Calculated properties

The initial uptake of (1,3-cyclohexadiene)(p-cymene)ruthenium after the inhibitor bis(dimethylamino)dimethylsilane (100 Pa; a layer with a one-molecule gap in each cell wherever it stays) on clean (0001) surface of ruthenium in comparison with amorphous SiO2 bearing 4.1 OH per square nanometer (precursor pressure at the surface 10 Pa) was studied in transition-state theory on optB88-vdW//r2SCAN+rVV10 (no better than guessing on published processes) (remark: r2SCAN+rVV10 missed its lab check on sticking probabilities; first steps on ideal surfaces, not a film's selectivity; one patch of a glass that a learned potential made; the limits are for a further step that takes 1 s or no time; the slab has a lower form; this approach missed its lab check on selectivity; uptake on Ru(0001) is rough; uptake on SiO2 is rough), where its lower bound on the orders of magnitude by which uptake is faster on Ru(0001) than on SiO2 at 150 °C equals -1.1, its lower bound on the orders of magnitude by which uptake is faster on Ru(0001) than on SiO2 at 250 °C equals -0.7, its lower bound on the orders of magnitude by which uptake is faster on Ru(0001) than on SiO2 at 350 °C equals -0.4, its log10(uptake rate on Ru(0001) / uptake rate on SiO2) at 150 °C, upper limit equals 13.5, its log10(uptake rate on Ru(0001) / uptake rate on SiO2) at 250 °C, upper limit equals 10.5 and its log10(uptake rate on Ru(0001) / uptake rate on SiO2) at 350 °C, upper limit equals 11.2.